Computed values

Formula & Space group & Theory & Calculated direct gap Eg,dir [eV] \\
\hline
lanthanum bismuth indium oxide (LaBiIn2O6) & R32 & r2SCANh & 3.036 \\
potassium tantalum niobium oxide (K2TaNbO6) & Fm-3m & DFT (LDA) & 1.728 \\